Compound	System	Theory	Remark	Quadrupole coupling C_Q of ²H [MHz]	Field-gradient asymmetry η
amorphous InGaZnO₄	H atom (neighbours Ga at 1.54 Å (which has 4 O); nearest O at 2.46 and 2.53 Å) at interstitial H (charge -1; as H on metal; nearest metals Ga at 1.5 Å, Zn at 2.3 Å, Ga at 2.5 Å, Ga at 2.9 Å and Zn at 3.0 Å)	r2SCAN	such values missed their lab check, which had only other elements; a learned potential made the glass; the structure isn't a minimum in HSE06; usually not the lowest form at this charge	0.079	0.06